First-principles data

PBE+D3(BJ) gives hexagonal BaCl2 [P-62m, no. 189] a lattice parameter a of 8.046 Å, a unit cell dimension c of 4.618 Å, a volumetric mass density of 4.007 g cm⁻³, a mean distance to the closest neighbouring atom of 3.134 Å and a shortest Ba–X distance (X any atom) of 3.038 Å. In experiments on it, a = 8.113, c = 4.675 Å (hexagonal). In experiments on BaCl2 (α, Pnma), the density is 3.856 g/cm³.